Computed values

## calcium zinc germanide (CaZnGe) (P6_3/mmc)
r2SCAN results
volume: 21.6 Å3/atom

## strontium niobium oxide (Sr2NbO4) (I4/mmm)
HISS results
volume: 14.4 Å3/atom

## Sc-Cu-Sn compound Sc3Cu2Sn3 (P-62m)
PET-OMat-S (machine-learned potential) results
volume: 20.3 Å3/atom

## Ag8Al (I4/mmm)
HSE06 results
volume: 17.4 Å3/atom